Computed values

r²SCAN on r²SCAN+rVV10 geometries run on amorphous Si₄₀O₇₀ cell representing SiOₓ at x = 1.75, reaction Si-O + H2O → Si-OH + H-O of one molecule with one Si-O bond, at one 1.63 Å bond picked for a low transition state, with the attacked Si bonded to 4 O, and the leaving O to 2 Si at an angle of 137° to the bond (remark: the same calculation in r2SCAN+rVV10 missed its lab check on reaction energies; the glass is a bond-switching model) finished: reaction energy (from the free gas and the empty glass, negative if favourable) = -0.22 eV
RPBE//rev-vdW-DF2 run on the reaction CH3OH* → CH2OH* + H* on Si-terminated MnP-type RhSi(011) (axes b < a < c) (remark: not checked against measurements) finished: reaction energy (each species adsorbed separately) = 0.21 eV
r²SCAN+rVV10//rev-vdW-DF2 run on Ti(CH₃)* + CH₂* formation from Ti(CH₂)(CH₃)* on the (210) plane of TiSi with a terminating Si layer (unit cell edges b < c < a) (remark: this method puts whole depositions too far uphill) finished: reaction energy (each species adsorbed separately) = 0.36 eV
r²SCAN+rVV10 run on amorphous SiO2 with 4.1 OH per nm², reaction Ru(acac)2(CO)2 → Ru(acac)2(CO)* + CO (Ru(acac)2(CO)2 = bis(acetylacetonato)dicarbonylruthenium) at a full inhibitor layer of (dimethylamino)trimethylsilane (bound by SiMe3(NMe2) + H* → SiC3H9* + C2H7N; 2.8 per nm²), less one molecule per cell,, 1.45 nm² cell (remark: not checked against measurements; one patch of a glass that a learned potential made; the slab has a lower form) finished: reaction energy (from the separated reactants to the adsorbed products) = 0.85 eV, reaction energy (from the separated reactants to the separated products) = 1.02 eV
optB88-vdW//rev-vdW-DF2 run on the reaction NiHCl* → NiCl* + H* on Al/Ni-terminated NiAl(110) (remark: this method puts whole depositions too far uphill) finished: reaction energy (each species adsorbed separately) = 0.13 eV
RPBE//r²SCAN+rVV10 run on GaAs(110) surface without adsorbates, reaction Mg (adatom) + Ga (top layer) → Mg (top layer) + Ga (adatom) (an adatom's exchange into the top layer), 1.35 nm² cell (remark: not checked against measurements) finished: reaction energy = 0.14 eV, reaction energy (to the product, at the best site found) = -0.35 eV
optB88-vdW//r²SCAN+rVV10 run on amorphous Al₂O₃ film surface with an areal OH density of 7.2/nm², reaction O-H* + Ru(chd)(CO)3 → O-Ru(CO)3(chd·H)* (Ru(chd)(CO)3 = tricarbonyl(1,3-cyclohexadiene)ruthenium), 1.11 nm² cell (remark: not checked against measurements; one patch of a glass that a learned potential made; the slab has a lower form) finished: reaction energy (from the separated reactants to the adsorbed products) = -0.03 eV
r²SCAN+rVV10//rev-vdW-DF2 run on surface reaction CH₃CH(CH₃)CH₃(ads) → CH₃C(CH₃)CH₃(ads) + H(ads) on the Mo/N-terminated (001) plane of β-Mo₂N (remark: not checked against measurements) finished: reaction energy (each species adsorbed separately) = -0.11 eV
optB88-vdW//r²SCAN+rVV10 run on bare (0001) face of ruthenium, reaction Mo(MeCp)(CO)2(NO) → Mo(MeCp)(CO)(NO)* + CO* (Mo(MeCp)(CO)2(NO) = dicarbonyl(methylcyclopentadienyl)(nitrosyl)molybdenum), 1.01 nm² cell (remark: not checked against measurements) finished: reaction energy (from the separated reactants to the adsorbed products, with the surface annealed) = -4.56 eV
optB88-vdW//rev-vdW-DF2 run on elementary step RuCl₄* + * → RuCl₃* + Cl* on RuAl(100) with Al termination (remark: this method puts whole depositions too far uphill; a bond is so stretched that an adsorbate may be little more than its pieces) finished: reaction energy (each species adsorbed separately) = -0.29 eV
RPBE//rev-vdW-DF2 run on the reaction CH3Cl* → CH3* + Cl* on Al/Ir-terminated IrAl(110) (remark: not checked against measurements) finished: reaction energy (each species adsorbed separately) = -0.88 eV
rev-vdW-DF2 run on SiN_ads → N_ads + Si_ads on Al₃Sc(111), Al/Sc-terminated (remark: not checked against measurements) finished: reaction energy (each species adsorbed separately) = -0.17 eV